[HSE06 hybrid DFT] MgO (magnesium oxide), F(O) defect, charge +1: d(F–Mg) for the 6 closest Mg atoms = 2.20 Å, F–Mg bond-stretching stiffness for each of the 6 Mg atoms closest to F = -0.4 eV/Å²